formula	symmetry	system	functional	remark	defect formation energy [eV]
YRhPt	Imma	neutral Y-on-Pt antisite defect, 36-site supercell, all Δμ = 0 relative to the elemental phases	r2SCAN+SOC	doubtful: it includes the strain energy of another functional's geometry	2.06
SnGeSi	I-4m2	neutral Ge monovacancy, 30-site supercell, all Δμ = 0 relative to the elemental phases	rSCAN	doubtful: it includes the strain energy of another functional's geometry	2.43
BaMg2PtAu	I4mm	neutral Pt-on-Au antisite defect, 25-site supercell, all Δμ = 0 relative to the elemental phases	PBEsol	-	-0.24
Zn4SSeTe2	R3m	neutral S-on-Te antisite defect (site 1 of 2), 32-site supercell, all Δμ = 0 relative to the elemental phases	PBEsol	-	-0.79
Sn5Ge7	P3m1	neutral Cu in an interstitial position, 36-atom cell, Sn-rich growth conditions	LAK	doubtful: it includes the strain energy of another functional's geometry	1.71
Rh3Al4	R-3m	neutral Rh monovacancy (11-fold site), 28-atom cell, Rh-rich growth conditions	PBEsol	-	2.21
TiTa5Nb2	I4/mmm	neutral Ta-on-Nb antisite defect, 32-site supercell, all Δμ = 0 relative to the elemental phases	PET-OMat-S (machine-learned potential)	-	-0.02
TiNiAl2	P3m1	neutral O in an interstitial position, 36-site supercell, all Δμ = 0 relative to the elemental phases	r2SCAN+rVV10	-	-3.27
Ag7Al	P-1	neutral native Ag interstitial, 24-atom cell, Ag-rich growth conditions	SevenNet-l3i5 (machine-learned potential)	-	1.80
MgY2S3	P-3m1	neutral Y interstitial, 24-atom cell, from the pure elements	TM	doubtful: it includes the strain energy of another functional's geometry	4.28
BiP	P2/m	neutral Bi vacancy, 32-atom cell, Bi-rich	HSE06	doubtful: it includes the strain energy of another functional's geometry	1.84
In5AlSb6	P-4m2	neutral Sb-on-In antisite defect (site 2 of 3), 24-site supercell, all Δμ = 0 relative to the elemental phases	MS0	doubtful: it includes the strain energy of another functional's geometry	1.57
Ba4CaF10	I4/m	neutral Ba monovacancy, 30-site supercell, all Δμ = 0 relative to the elemental phases	PBEsol	-	13.22
Y2ScInN4	Pmm2	neutral native In interstitial, 32-site supercell, all Δμ = 0 relative to the elemental phases	LDA	doubtful: it includes the strain energy of another functional's geometry	7.14
Ru6ZnSi5	C2/m	neutral Zn-on-Si antisite defect (site 2 of 3), 24-site supercell, all Δμ = 0 relative to the elemental phases	PET-MAD-S 1.6 (machine-learned potential)	-	1.07
MgSc2InN	P4/mmm	neutral Sc-on-Mg antisite, 30-atom cell, from the pure elements	PBEsol	-	-1.17